Simulation summary

At the r2SCAN level, La2PdPt4Zn3 [P-4m2] shows a V$_{zz}$ at the Pd nucleus of -0.45 ×10²¹ V/m².

At the r2SCAN level, Ca$_{3}$Ni$_{6}$Ge$_{2}$ [Im-3m] shows a total DOS at the Fermi energy of 0.57 per eV per atom and a bare Sommerfeld coefficient of 14.7 mJ/(mol K²).

According to r²SCAN with HSE06 band edges, a Pb-on-Bi substitution in BiBO$_{3}$ (bismuth orthoborate) [P2$_{1}$/c] (defect formation energy minimized over growth conditions) has a formation energy at the VBM for charge state +1 of 0.38 eV.

At the r²SCAN with HSE06 band edges level, an O-on-N substitution in Ba$_{4}$TiN$_{4}$ [P-1] (chemical potentials from equilibrium with the compound's decomposition products, position 2i, (x, y, z) = (0.46, 0.18, 0.13)) (remark: further charges may be stable) shows a formation energy at the VBM for charge state +1 of -0.57 eV.